Calculated properties

RPBE on r2SCAN+rVV10 geometries predicts that a wurtzite-phase Al₀.₆₇Sc₀.₃₃N(0001) layer between two molybdenum (110) contacts held at the same potential (8 cation planes thick, ordered alloy with zigzag chains of the rarer cation, bcc Mo strained to fit the film, abrupt single-domain model, with 1/3 N added for each outermost cation at its top interface) (remark: not checked against measurements; an electrode reconstructed) has a difference between the polarities in the two interfaces' mean electron barrier (polarized up minus down) of 0.01 eV and an energy difference between the polarities (polarized up minus down) of -0.77 J/m². r2SCAN+rVV10 predicts that Ta(NtBu)(NEt2)3 adsorbed on fluorinated rutile TiO2(110), with 5.2 terminal F and 5.2 bridging F per nm² (non-dissociative adsorption, θ = 0.65 nm⁻²) (remark: not checked against measurements; the gap nearly closes, so it's sensitive to the cell and method; depends on the slab's thickness; the surface is metastable, as it has a lower form) has an adsorption energy (negative if bound) of -2.05 eV. a mean-field microkinetic model on rev-vdW-DF2 (worse than guessing on published processes) gives thermal ALD of TiSi2 on Si/Ti-terminated C54-TiSi2(131) (axes a < b < c) from Ti(N(CH3)2)4, then SiCl4, then H2 (doses: 10 Pa for 2 s then 100 Pa for 10 s then 100 Pa for 10 s, with 5 s purges) (remark: this model missed its lab check; the model has no sink for the precursor's carbon, so any that stays limits growth; saturation is unsure, as dense layers rebuild the surface; self-limited growth, off the film's composition, with solid TiN favoured) a net Si growth per cycle (400 °C) of 0.00 atoms/nm² and a net Ti growth per cycle (400 °C) of 2.3 atoms/nm². r2SCAN-D4//ωB97X-D3(BJ) gives the formation of RhH(OH)Cl₃ from RhCl₃ and H₂O by gas-phase oxidative addition (remark: the same calculation in ωB97M-V missed its lab check on transition metals' reaction enthalpies; a ground state's spin is unsure; a species has a lower, rearranged form) a reaction enthalpy at 298 K of 19.8 kJ/mol. r2SCAN with semicore states gives an O atom (bonded to 4 Zn at 1.88 to 2.09 Å) in amorphous indium zinc oxide with an atomic In:Zn ratio of 1:5 (defect-free, melt-quenched sample 4) (remark: such values missed their lab check; a learned potential made the glass) a quadrupole coupling C_Q of ¹⁷O of 3.11 MHz. RPBE on r2SCAN geometries predicts that Na_{Ti} in tetragonal Ti₂N (P4₂/mnm, No. 136) (remark: not checked against measurements) has a solution energy (against bulk Na and bulk Ti) of 3.66 eV. r2SCAN+rVV10//rev-vdW-DF2 predicts that the reaction Ru(Me-amd)2(CO)2* + O* → Ru(CH3NC(CH3)NCH2)(Me-amd)(CO)2* + OH* on Ru(0001) precovered with 5.0 O per nm² (1.59 nm² cell, Me-amd: N,N'-dimethylacetamidinate) (remark: the same calculation in rev-vdW-DF2 missed its lab check on clean surfaces' barriers) has an activation barrier from the separately adsorbed reactants of 1.51 eV. HSE06 on r2SCAN geometries predicts that heavily Pb-doped Si₃Ge (P-4m2) with 3.12% substitution on the Ge sublattice (3.8×10²⁰ cm⁻³) (ordered alloy, neutral dopants in a periodic supercell, undoped r2SCAN lattice parameters, without SOC) (remark: this method missed its lab check) has a calculated change in the band gap on doping (between the host-like band edges) of -0.059 eV. r2SCAN+rVV10 on rescaled rev-vdW-DF2 geometries predicts that substitutional Ru on the Ta site 3.7 Å below the N-terminated ε-TaN(10-11) surface (remark: the same calculation in rev-vdW-DF2 missed its lab check on pure metals) has a substitution energy (Ru taken from solid Ru, Ta returned to solid Ta) of 4.47 eV. harmonic transition-state theory on rev-vdW-DF2 predicts that the surface reaction CH₃CH₂OH_ads → CH₃CHOH_ads + H_ads on Mo(110) with 10.7 × 10¹⁴ cm⁻² of preadsorbed O (slab area 1.12 × 10⁻¹⁴ cm² per cell) (remark: this method missed its lab check on clean surfaces' barriers; the layer has a lower arrangement that the search missed; any barrier to entering the layer is left out) has a log10 of the reaction probability per collision from the gas (300 °C, if the layer doesn't block it) of -4.6. r2SCAN with semicore states predicts that an O atom (bonded to 2 In and 1 Ga at 1.91 to 2.10 Å) in amorphous indium gallium oxide with an atomic In:Ga ratio of 3:1 (defect-free, melt-quenched sample 5) (remark: such values missed their lab check; a learned potential made the glass) has a quadrupole coupling C_Q of ¹⁷O of 4.55 MHz. RPBE predicts that monoclinic ZrO₂ (P2₁/c, No. 14) (shear along [00-1] on (110) with the remaining stresses relaxed, baddeleyite cell with a < b < c and β = 99°) has a true shear stress (at 1.4% shear strain) of 0.87 GPa, a true shear stress (at 3.5% shear strain) of 2.11 GPa, a true shear stress (at 5.2% shear strain) of 2.98 GPa, a true shear stress (at 6.1% shear strain) of 3.31 GPa, a true shear stress (at 7% shear strain) of 3.51 GPa and a true shear stress (at 7.9% shear strain) of 3.39 GPa. r2SCAN gives a Si dangling bond (backed by two Si and one Ge, a model of the Pb1 centre) with added S near the interface of SiO2 on Si0.75Ge0.25(001) strained to Si (1.0 Å into the Si0.75Ge0.25 from interface 1) (remark: one site in one model; the site was built around H, so may be tight; a lower structure may be missing; the passivant also bonds to other atoms; its rebonding leaves an atom further out short of a bond; its depth differs with its charge; not checked against measurements) a passivation reaction energy (negative if exothermic) exchanging atoms with orthorhombic S8 (Fermi level at mid-gap of Si0.75Ge0.25) of -1.31 eV and a passivation reaction energy (negative if exothermic) from H2S, releasing H2 (Fermi level at mid-gap of Si0.75Ge0.25) of -1.03 eV. harmonic transition-state theory on r2SCAN+rVV10//rev-vdW-DF2 predicts that ligand dissociation Al(acac)(CH₃)₂* → Al(acac)(CH₃)* + CH₃* on the Pt(111) surface (acac: acetylacetonate) (remark: the same calculation in rev-vdW-DF2 missed its lab check on barriers) has a log10 of the backward rate constant in s⁻¹ (300 °C, per site at unit coverages) of -0.5 and a log10 of the reaction probability per collision from the gas (300 °C) of 0.0. r2SCAN ΔSCF on HSE06+D3(BJ) geometries gives an O atom (bonded to 2 Hf at 1.91 to 1.97 Å with an angle of 122°; 2.3 Å from the defect's centre; 1.2 Å into the amorphous HfO2 from the interface) at an O vacancy (charge +2; 3.1 Å into the amorphous HfO2 from the interface) in a stack of amorphous HfO₂ film on a monolayer of MoS₂ (remark: atoms' shifts narrowly missed their lab check; one small model of the interface) a core-level O 1s binding-energy shift (relative to the same atom without the defect) of 0.98 eV. harmonic transition-state theory on r2SCAN+rVV10//rev-vdW-DF2 gives SiH₂I₂* → SiHI₂* + H* on Mo₃Si(110), Si-terminated, 3.0 CO nm⁻² precoverage (slab area 1.35 × 10⁻¹⁴ cm² per cell) (remark: the same calculation in rev-vdW-DF2 missed its lab check on clean surfaces' barriers; it may split as it lands) a log10 of the forward rate constant in s⁻¹ (200 °C) of 11.9, a log10 of the forward rate constant in s⁻¹ (300 °C) of 12.2 and a log10 of the forward rate constant in s⁻¹ (400 °C) of 12.4.